First-principles data

Within DFT (r2SCAN), Rh3PdGe2 (Pmc21) is found to have a G of 59.2 GPa, an E-modulus of 162 GPa, a Poisson ratio of 0.36, a crystal density of 10.9 g/cm^3, a B of 188 GPa and an elastic anisotropy index Aᵁ of 0.83.
Within DFT (r2SCAN), Sc5RuPd4 (P4/mmm) is found to have a G of 49.2 GPa, an E-modulus of 131 GPa, a Poisson ratio of 0.33, a crystal density of 7.12 g/cm^3, a B of 127 GPa and an elastic anisotropy index Aᵁ of 0.03.
Sc2Fe3Ge4 (Fmmm) was studied in DFT (r2SCAN), where its G equals 70.8 GPa, its E-modulus equals 173 GPa, its Poisson ratio equals 0.22, its crystal density equals 6.52 g/cm^3, its B equals 104 GPa and its elastic anisotropy index Aᵁ equals 0.16.
Within r2SCAN+rVV10, In2TeSe4 (I4/m) is found to have a G of 18.0 GPa, an E-modulus of 43.7 GPa, a Poisson ratio of 0.21, a crystal density of 5.61 g/cm^3, a B of 24.3 GPa and an elastic anisotropy index Aᵁ of 0.73.
HfGe (Cmcm) was studied in DFT (r2SCAN), where its G equals 66.9 GPa, its E-modulus equals 172 GPa, its Poisson ratio equals 0.29, its crystal density equals 11.5 g/cm^3, its B equals 136 GPa and its elastic anisotropy index Aᵁ equals 1.3.
Hf3NiPd2Al3 (P-62m) was studied in DFT (r2SCAN), where its G equals 77.9 GPa, its E-modulus equals 200 GPa, its Poisson ratio equals 0.29, its crystal density equals 9.82 g/cm^3, its B equals 156 GPa and its elastic anisotropy index Aᵁ equals 0.55.
Within DFT (r2SCAN), HfV6Sn6 (P6/mmm) is found to have a G of 85.4 GPa, an E-modulus of 205 GPa, a Poisson ratio of 0.20, a crystal density of 8.41 g/cm^3, a B of 113 GPa and an elastic anisotropy index Aᵁ of 0.05.
Within DFT (r2SCAN), SrTiGe2O7 (C2) is found to have a G of 60.1 GPa, an E-modulus of 155 GPa, a Poisson ratio of 0.29, a crystal density of 4.63 g/cm^3, a B of 113 GPa and an elastic anisotropy index Aᵁ of 0.88.
Within DFT (r2SCAN), Sc6Co2Pt (Immm) is found to have a G of 34.1 GPa, an E-modulus of 90.5 GPa, a Poisson ratio of 0.33, a crystal density of 5.69 g/cm^3, a B of 88.0 GPa and an elastic anisotropy index Aᵁ of 0.36.
Within DFT (r2SCAN), CuFeCrS4 (P4122) is found to have a G of 45.1 GPa, an E-modulus of 117 GPa, a Poisson ratio of 0.30, a crystal density of 4.33 g/cm^3, a B of 95.0 GPa and an elastic anisotropy index Aᵁ of 0.03.
Within DFT (r2SCAN), U2Pd2In (P4/mbm) is found to have a G of 32.8 GPa, an E-modulus of 87.8 GPa, a Poisson ratio of 0.34, a crystal density of 11.7 g/cm^3, a B of 91.2 GPa and an elastic anisotropy index Aᵁ of 0.46.
Within DFT (r2SCAN), ordered Cu2Cd0.5Zn0.5SnS4 (P-42m) is found to have a G of 28.3 GPa, an E-modulus of 75.2 GPa, a Poisson ratio of 0.33, a crystal density of 4.69 g/cm^3, a B of 74.4 GPa and an elastic anisotropy index Aᵁ of 0.92.